crystal, space group, case, method, AMSET input high-frequency relative permittivity
Cu2SiTe3, Pnma, "temperature: 900, bands: hse06, carriers: holes, doping: 19", perturbation theory (r2SCAN), 12.8
MoPo2, P6_3/mmc, "temperature: 600, bands: hse06, carriers: electrons, doping: 19", perturbation theory (r2SCAN), 17.5
CsSnSb, P6_3mc, "temperature: 600, bands: hse06, carriers: holes, doping: 19", perturbation theory (r2SCAN), 9.9
Na2ZnSn4Ge, Cc, "temperature: 600, bands: hse06, carriers: holes, doping: 19", perturbation theory (r2SCAN), 21.1